DFT-LDA predicts that a neutral Fe vacancy in epsilon-FeSi (space group P213) (32-atom cell) has a net spin moment of the cell of 1.998 μB and a largest spin moment on one atom of 0.444 μB.

r2SCAN+D4 gives a neutral silicon vacancy defect in LiSi₂N₃ (space group Cmc2₁) (36-atom cell) a net spin moment of the cell of 4 μB and a largest spin moment on one atom of 1.062 μB.

GGA-PBE gives a neutral tin vacancy defect (4-fold site) in gamma-tritin tetranitride (28-atom cell) (remark: doubtful: the moment doesn't fit the electron count, so bands are partly filled on this k-mesh) a net spin moment of the cell of 0.886 μB and a largest spin moment on one atom of 0.079 μB.

vdW-DF-C09 predicts that a neutral zinc vacancy defect (site 2 of 3) in HgZnS₂ (space group P3m1) (36-atom cell) (remark: doubtful: the moment doesn't fit the electron count, so bands are partly filled on this k-mesh) has a net spin moment of the cell of 1.556 μB and a largest spin moment on one atom of 0.281 μB.

GGA-PBE gives a substitutional nitrogen impurity at the oxygen site (site 3 of 3) in tantalum(V) oxide (Ta₂O₅) (space group Pmmn) (10% N) (remark: doubtful: the moment doesn't fit the electron count, so bands are partly filled on this k-mesh) a net spin moment of the cell of 0.716 μB and a largest spin moment on one atom of 0.195 μB.

GGA-PBE gives a substitutional zinc impurity at the lithium site in ferroelectric lithium metatantalate (1 in 8) (remark: doubtful) a net spin moment of the cell of 0.228 μB and a largest spin moment on one atom of 0.054 μB.

PBE+D3(BJ) predicts that a neutral Li vacancy in Ag2LiCl2Br (space group P3m1) (24-atom cell) (remark: doubtful) has a net spin moment of the cell of 0.359 μB and a largest spin moment on one atom of 0.068 μB.

GGA-PBEsol predicts that a neutral phosphorus vacancy defect (site 3 of 6) in Al₅InGa₂P₆As₂ (space group P1) (32-atom cell) (remark: doubtful) has a net spin moment of the cell of 0.333 μB and a largest spin moment on one atom of 0.035 μB.

WC gives a substitutional silicon impurity at the arsenic site in thortveitite-type magnesium diarsenate (1 in 6) a net spin moment of the cell of 1 μB and a largest spin moment on one atom of 0.395 μB.

RPBE predicts that N substituting for O (4-fold site) in InAlO3 (space group R32) (16.7% N) has a net spin moment of the cell of 1 μB and a largest spin moment on one atom of 0.264 μB.

GGA-PBE predicts that a neutral lithium vacancy defect in CsLiBr₂ (space group P4/nmm) (32-atom cell) (remark: doubtful) has a net spin moment of the cell of 0.181 μB and a largest spin moment on one atom of 0.062 μB.

GGA-PBEsol gives a neutral As vacancy (next to 2 Al and 2 Ga) in Ga4AlAs5 (space group Imm2) (30-atom cell) (remark: doubtful) a net spin moment of the cell of 0.323 μB and a largest spin moment on one atom of 0.026 μB.

RPBE+D3 gives a substitutional boron impurity at the beryllium site in α-beryllium dibromide (25% B) a net spin moment of the cell of 1 μB and a largest spin moment on one atom of 0.153 μB.

DFT-LDA gives a substitutional nitrogen impurity at the oxygen site (next to 1 Ge and 2 Si) in GeSiO₄ (space group Cmmm) (under +1% of biaxial strain in the (001) plane ({001} on the underlying tetragonal axes), 12.5% N) a net spin moment of the cell of 0.984 μB and a largest spin moment on one atom of 0.547 μB.

GGA-PBEsol gives a substitutional lead impurity at the aluminum site in Li₃GaAl₂O₆ (space group C2/m) (1 in 6) a net spin moment of the cell of 0.925 μB and a largest spin moment on one atom of 0.248 μB.

r²SCAN predicts that a neutral oxygen vacancy defect (site 3 of 3) in distrontium titanate (Sr₂TiO₄) (space group Immm) (under -0.75% of biaxial strain in the (100) plane, 35-atom cell) (remark: doubtful: the moment doesn't fit the electron count, so bands are partly filled on this k-mesh) has a net spin moment of the cell of 1.778 μB and a largest spin moment on one atom of 0.163 μB.

r²SCAN gives a substitutional antimony impurity at the selenium site in 1T-hafnium(IV) selenide (space group P3̄m1) (1 in 18) (remark: doubtful) a net spin moment of the cell of 0.250 μB and a largest spin moment on one atom of 0.057 μB.

GGA-PBE gives a substitutional gallium impurity at the silicon site (site 2 of 2) in LuSi₂NbO₈ (space group I4̄m2) (1 in 6) (remark: doubtful) a net spin moment of the cell of 0.000 μB and a largest spin moment on one atom of 0.000 μB.

AM05 predicts that a neutral lead vacancy defect in PbSi₂C₃ (space group P6₃mc) (36-atom cell) (remark: doubtful: the moment doesn't fit the electron count, so bands are partly filled on this k-mesh) has a net spin moment of the cell of 0.880 μB and a largest spin moment on one atom of 0.300 μB.

HSE predicts that a substitutional fluorine dopant in a sheet of carbon (C) (1 in 32) has a net spin moment of the cell of 1 μB and a largest spin moment on one atom of 0.197 μB.

PBEsol+D3(BJ) gives B substituting for Be in alpha-BeI2 (space group Ibam) (25% B) (remark: doubtful) a net spin moment of the cell of 0.250 μB and a largest spin moment on one atom of 0.030 μB.

DFT-LDA gives a substitutional antimony impurity at the selenium site in SnSSe (space group P3m1) (under -1.2% of biaxial strain in the (0001) plane, 1 in 9) (remark: doubtful) a net spin moment of the cell of 0.000 μB and a largest spin moment on one atom of 0.000 μB.

LAK gives a substitutional antimony impurity at the silicon site (site 2 of 2) in silicon(IV) oxide (SiO₂) (space group P2₁) (1 in 12) a net spin moment of the cell of 1 μB and a largest spin moment on one atom of 0.228 μB.

DFT-LDA gives a neutral Mg vacancy (site 1 of 2) in Mg3ZnO4 (space group P-6m2) (32-atom cell) (remark: doubtful: the moment doesn't fit the electron count, so bands are partly filled on this k-mesh) a net spin moment of the cell of 1.565 μB and a largest spin moment on one atom of 0.176 μB.